DFT results

w-aluminium nitride, Zn_Al defect, charge +1, spin 1, about Cs symmetry, nucleus: N with 3 Al at 1.86 to 1.91 Å and 1 Zn at 1.92 Å, 3.27 Å from the atom with the most spin, mean of 2 alike / PBEsol on HSE06 geometries / ¹⁴N isotropic hyperfine coupling constant: 1.39 MHz / axial part b of the ¹⁴N hyperfine interaction (A∥ = a_iso + 2b): 2.75 MHz / ¹⁴N nuclear quadrupole coupling constant: 1.30 MHz / net spin within the atom's Voronoi cell: 0.160 electrons